First-principles data

TiTaNbC3 [P-3m1], ordering with P-3m1 symmetry, 0% of pairs unlike by rev-vdW-DF2 => mean density of states in a window of roughly ±0.4 eV centred on E_F 0.318 states/eV per atom, relative energy taking the P-3m1 atomic ordering with 33% unlike-species pairs as zero 10.85 meV atom⁻¹
Ta3AlC2 [P63/mmc], (10-10) in-plane biaxial strain of -2.4% by r²SCAN => mean density of states in a window of roughly ±0.4 eV centred on E_F 0.176 states/eV per atom, elastic strain energy 24.79 meV atom⁻¹, mean in-plane stress σ_∥ (positive = tensile) -12.82 GPa
Fe3CoNi2 [C2/m], (001) in-plane biaxial strain of +2% by PBE => mean density of states in a window of roughly ±0.4 eV centred on E_F 0.958 states/eV per atom, spin polarization near the Fermi level -45.43 %, largest local magnetic moment (spin contribution) 2.675 μ_B, elastic strain energy 6.199 meV atom⁻¹, mean in-plane stress σ_∥ (positive = tensile) 4.025 GPa
Zr2Ru2AsP [P-6] by PBEsol => mean density of states in a window of roughly ±0.4 eV centred on E_F 0.511 states/eV per atom
La2Ag3Au3Al4 [Amm2], on the lattice of La2Ag3Cu3Al4 by vdW-DF-C09 => mean density of states in a window of roughly ±0.4 eV centred on E_F 0.412 states/eV per atom
Ga3N2P [P3m1], (0001) in-plane biaxial strain of -2% by r²SCAN => mean density of states in a window of roughly ±0.4 eV centred on E_F 0.056 states/eV per atom
Au2CuSn3 [R-3c], at 3 GPa by RPBE (remark: doubtful: the average over energy may be far from the value at the Fermi level itself, and can even change the other way) => mean density of states in a window of roughly ±0.4 eV centred on E_F 0.335 states/eV per atom
AlB2Sb3 [P-6m2] by PBE+D3(BJ) => mean density of states in a window of roughly ±0.4 eV centred on E_F 0.331 states/eV per atom
Hf3Zr5Si8 [Pm] by PBE => mean density of states in a window of roughly ±0.4 eV centred on E_F 0.307 states/eV per atom
Ti3MoS8 [P-6m2], +2.4% axial strain in the [11-20] direction by PBE (remark: doubtful) => mean density of states in a window of roughly ±0.4 eV centred on E_F 0.273 states/eV per atom
PtSTe [Cm] by LDA => mean density of states in a window of roughly ±0.4 eV centred on E_F 0.305 states/eV per atom
L12 Fe3Ga [Pm-3m], spin-paired calculation by PBEsol => mean density of states in a window of roughly ±0.4 eV centred on E_F 2.287 states/eV per atom, total energy with respect to the ferromagnetically initialised solution 410.7 meV per Fe atom
Ti8Mo4CN3 [P-3m1], lattice parameters set to Zr8Mo4CN3 values by PBEsol => mean density of states in a window of roughly ±0.4 eV centred on E_F 1.148 states/eV per atom
W2Hf2S3Te5 [Pm] by PBE => mean density of states in a window of roughly ±0.4 eV centred on E_F 0.547 states/eV per atom
BaCuCoAs2 [F222] by PBEsol => mean density of states in a window of roughly ±0.4 eV centred on E_F 0.786 states/eV per atom, largest local magnetic moment (spin contribution) 0.725 μ_B
GeSi5C5Sn [P3m1], (0001) in-plane biaxial strain of +1.2% by rev-vdW-DF2 => mean density of states in a window of roughly ±0.4 eV centred on E_F 0.158 states/eV per atom, elastic strain energy 4.955 meV atom⁻¹, mean in-plane stress σ_∥ (positive = tensile) 5.055 GPa